* CH3NH* → CH3* + NH* on the Si-terminated HfSi(210) surface (b < c < a): harmonic transition-state theory on optB88-vdW//rev-vdW-DF2 (remark: the same calculation in rev-vdW-DF2 missed its lab check on barriers) log10 k_f(200 °C) in s⁻¹ 0.8, log10 k_f(300 °C) in s⁻¹ 3.1, log10 k_f(400 °C) in s⁻¹ 4.6, log10 k_b (s⁻¹ per site, unit coverages) at 300 °C -4.2
* W(110) surface reaction step WCl5(s) + AlH3Cl(s) → WHCl5(s) + AlH2Cl(s), with (s) denoting an adsorbed surface species: harmonic transition-state theory on rev-vdW-DF2 (remark: this method missed its lab check on barriers; the path's real top is probably higher; only an estimate, as no saddle converged) log10 of the forward rate coefficient in s⁻¹ per surface site at 200 °C, for unit coverages of the reactants 1.3, log10 of the forward rate coefficient in s⁻¹ per surface site at 300 °C, for unit coverages of the reactants 3.4, log10 of the forward rate coefficient in s⁻¹ per surface site at 400 °C, for unit coverages of the reactants 4.8
* reaction Co(tmeda)Cl2* → CoCl2* + tmeda* on Si-terminated CoSi2(111) precovered with 2.7 N(CH3)2 per nm², 1.49 nm² cell, tmeda: tetramethylethylenediamine: harmonic transition-state theory on RPBE//rev-vdW-DF2 (remark: a bond is so stretched that an adsorbate may be little more than its pieces; includes a transfer of charge that depends on the cell, and is probably overstated; DFT didn't follow the whole path; may be too fast, as any rise to the separated fragments isn't counted; further bonds break past the saddle; the reactant is unbound in this method, so this means little) log10 k_f(200 °C) in s⁻¹ 13.0, log10 k_f(300 °C) in s⁻¹ 13.1, log10 k_f(400 °C) in s⁻¹ 13.1
* the reaction Si2H6* → 2 SiH3* on Si-terminated Mo3Si(110) precovered with 3.7 N(CH3)2 per nm², 1.35 nm² cell: harmonic transition-state theory on r2SCAN+rVV10//rev-vdW-DF2 (remark: the same calculation in rev-vdW-DF2 missed its lab check on clean surfaces' barriers; the layer rearranges into a higher form than its reference, and a lower one may exist; an adsorbate has partly split; an adsorbed state may be short-lived; the search may have missed a lower arrangement of the layer) log10 k_f(200 °C) in s⁻¹ 10.0, log10 k_f(300 °C) in s⁻¹ 10.5, log10 k_f(400 °C) in s⁻¹ 10.8